1. BiLaO2Cl2 (P4mm): SCAN volume 19.1 Å³ per atom
2. LiNbRhGa (F-43m): RPA@r²SCAN formation energy -0.55 eV per atom
3. LiAu (I41/amd): GGA-PBEsol density of states within about 0.2 eV of the Fermi level 0.272 states/eV per atom, mean Fermi velocity 8.953 10⁵ m/s
4. InSn2Au3 (P-6m2): PET-OMat-S (machine-learned potential) formation energy 0.01 eV per atom